Computed values

Within PBEsol, Ti<sub>8</sub>CO in Fm-3m is found to have a bulk modulus of 160 GPa.
AlGa<sub>3</sub>As<sub>3</sub>Sb in R3m was studied in GAM, where its calculated E<sub>gap</sub> equals 0.00 eV.
Within PBEsol, Al<sub>2</sub>BaAs<sub>2</sub> in R-3m (cell parameters taken from BaGa<sub>2</sub>As<sub>2</sub>) is found to have a mean density of states in a window of roughly ±0.2 eV centred on E<sub>F</sub> of 0.107 states/eV per atom.
CaMnRhP2 in I-4m2 (+1% uniaxial strain along [100], other dimensions held) was studied in MACE-MPA-0 (machine-learned potential), where its lowest ω<sub>opt</sub>(Γ) (< 0 if imaginary) equals 142.6 cm^-1.
Within rVV10, Mo<sub>3</sub>VS<sub>2</sub>Se<sub>6</sub> in P3m1 (remark: without LO-TO splitting) is found to have a highest phonon wavenumber at q = 0 (without LO–TO splitting) of 406 cm^-1.
Within PBEsol, AuSnAs in R3m (remark: without LO-TO splitting) is found to have a highest phonon wavenumber at q = 0 (without LO–TO splitting) of 273 cm^-1.
Within PET-MAD-S 1.6 (machine-learned potential), PbHgLi<sub>2</sub>Te<sub>4</sub> in I-42m is found to have a formation energy from the elements of -0.53 eV/atom.
Within MACE-MPA-0 (machine-learned potential), PdMoTa<sub>4</sub> in P4/mmm is found to have a formation energy from the elements of -0.14 eV/atom.
scheelite NbYO<sub>4</sub> (-1.5% strain applied along the [001] axis) was studied in r2SCAN, where its mean ε<sub>trans</sub> equals 0.276 %.
Within PBEsol, Sn<sub>2</sub>CN<sub>4</sub> in Aea2 (-1.2% strain applied along the [001] axis) is found to have a lowest ω<sub>opt</sub>(Γ) (< 0 if imaginary) of 38.32 cm^-1, an ε<sub>∞</sub> (isotropic average) of 4.478 and a directionally averaged long-wavelength refractive index of 2.116.
Within HISS, Sn<sub>2</sub>Cd<sub>2</sub>AsSb<sub>3</sub> in C2 is found to have a V/N of 32.4 Å3/atom.
Within PET-OMat-S (machine-learned potential), Mg2Zn3S4Se in Imm2 is found to have a G<sub>VRH</sub> of 25.25 GPa, a VRH Young's modulus of 66.43 GPa, a polycrystalline Poisson's ratio ν (Hill average) of 0.316, a polycrystalline longitudinal sound velocity of 5.243 km/s, an aggregate shear-wave velocity V<sub>S</sub> of 2.722 km/s and an elastic Debye temperature θ<sub>D</sub> of 323.6 K.